| compound | symmetry | case | theory | remark | electron work function [eV] |
|---|---|---|---|---|---|
| Co1 Rh1 | P$\bar{3}$m1 | (10$\bar{1}$0) face, 11.3 Å thick film | HISS | doubtful | 4.42 |
| Nb1 Pd1 Si1 | P$\bar{6}$2m | (10$\bar{1}$0) face, 3.7 Å thick film | HSE12s | - | 4.64 |
| FeIr5In4 | P4/mmm | (110) surface, 8.5 Å film | PBEsol | - | 4.72 |
| ordered InTe$_{0.5}$Se$_{0.5}$ | R$\bar{3}$m | (11$\bar{2}$0) face, 4.2 Å thick film | HSE06 | - | 4.92 |
| Nb1 Ni1 Rh1 | Amm2 | (100) face, 9.6 Å thick film | r2SCAN | - | 4.44 |
| Mg4 Rh5 Sc1 | P4/mmm | (110) face, 6.6 Å thick film | HSE06 | - | 4.31 |
| Mo2 Nb1 W3 | Imma | (110) face, 6.1 Å thick film | HSE06 | - | 3.92 |
| Hf1 Mg1 Sc2 | P4/mmm | (110) face, 6.8 Å thick film | WC | - | 2.75 |
| Ni7Zn3 | C2/m | (010) surface, 5.4 Å film | HISS | doubtful | 4.06 |
| Al4 Rh1 Ru3 | I4/mmm | (100) face, 6.3 Å thick film | PBEsol | - | 4.80 |
| Mg5 Y1 | - | thin film exposing the (101) face, ~13 Å thick ({301} of the parent tetragonal lattice), outermost Mg replaced by Ag | HSE06 | - | 3.72 |
| Bi1 In5 | R32 | (10$\bar{1}$0) face, 9.9 Å thick film | HSE06 | doubtful: the cells may differ in a second way, such as a distortion that only some of them made, so their differences needn't come from the stated change | 3.87 |
| Ni1 Pt2 Y3 | - | thin film exposing the (110) face, ~12 Å thick ({110} of the parent cubic lattice) | HSE03 | - | 3.21 |
| C1 Fe1 Ge2 Mn1 Sc2 | Cm | (010) face, 9.2 Å thick film | PBEsol | - | 4.24 |
| Sc3RhGaAl2Sn2 | Amm2 | (010) surface, 12.0 Å film | r2SCAN | - | 3.75 |
| Mo1 N1 Zr1 | P4/nmm | (100) face, 6.4 Å thick film | r2SCAN | - | 3.26 |